- low-density amorphous structure of InGaZnO4 at 5.24 grams per cubic centimetre, mean spectrum of 8 random O atoms, quenched sample no. 5, free of defects, convolved with a 1 eV broadening function, energies calibrated on the observed peak of ZnO: r2SCAN with a full core hole (remark: not checked against measurements; a learned potential made the glass) O K-edge peak absorption cross section (single peak) 0.94 Mb